DFT results

fluorinated monoclinic HfO2(-111), with 18.3 F per nm², recoil ejection of F from the surface, kick along the outward normal to the F atom, which has 1 F-Hf bond to the surface and is outermost, 1.31 nm² cell at 0 K by RPBE on r2SCAN geometries (remark: not checked against measurements) => energy required to fully detach neutral F without re-optimisation of any atomic positions 6.79 eV
H-terminated Si(110) with an additional 4.8 H per nm², recoil ejection of H from the surface, H knocked outward at 0° to the surface normal, no atom higher, 1 H-Si bond to the substrate, 1.25 nm² supercell at 0 K by RPBE on r2SCAN geometries (remark: the same calculation in r2SCAN missed its lab check on differences between elements' cohesive energies) => energy required to fully detach neutral H without re-optimisation of any atomic positions 3.68 eV
initially bare Al(111), then modified (added Cl: 3.6 per nm²), recoil ejection of AlCl from the surface, kick along the outward normal to the group fragment of 1 Al and 1 Cl as a whole with ligands that it shared with its neighbours, which has 8 Al-Al and 1 Cl-Al bonds to the surface and whose Al lies 3.55 Å below the highest atom, 0.83 nm² cell at 0 K by RPBE on r2SCAN geometries (remark: the same calculation in r2SCAN missed its lab check on differences between elements' cohesive energies) => frozen-atom removal energy (to take neutral fragment of 1 Al and 1 Cl far away with every atom frozen) 2.72 eV
reconstructed amorphous InGaZnO<sub>4</sub> with OH, plus 5.2 HF per nm², recoil ejection of Zn(OH2) from the surface, Zn(OH<sub>2</sub>) kicked as a whole normal to and out of the surface, 2 Zn-O and 2 Zn-F bonds to the surface, Zn lying 2.09 Å below the top atom, 1.16 nm² lateral cell, 0 K by PBEsol on r2SCAN geometries (remark: not checked against measurements; a learned potential made the glass) => unrelaxed binding energy of Zn(OH<sub>2</sub>) (cost of removal as a neutral unit, all atoms fixed) 9.56 eV